{"compound": "single Al adatom on 1 ML pseudomorphic Al/Ru(0001)", "method": "RPBE", "remark": "not checked against measurements; the added element's arrangement is assumed", "hopping diffusion barrier in the easiest direction [eV]": 0.205}
{"compound": "single Mo adatom on Cu(111) with Ta in a quarter of its top layer", "method": "r²SCAN+rVV10", "remark": "not checked against measurements; the adatom is metastable, as it's lower once it enters or rearranges the surface; the adatom is partly embedded, or the surface buckles under it; functionals disagree on its spin; the added element's arrangement is assumed", "hopping diffusion barrier in the easiest direction [eV]": 0.595, "barrier for exchange with a surface atom [eV]": 0.624}